When Cu<sub>7</sub>AgO<sub>4</sub> [C2/m] is calculated with PET-OMat-S (machine-learned potential) (remark: doubtful: the cell and its end members may not have kept one structure), the mixing enthalpy with respect to Cmcm Cu<sub>2</sub>O and Cmcm Ag<sub>2</sub>O is 1.364 meV atom⁻¹.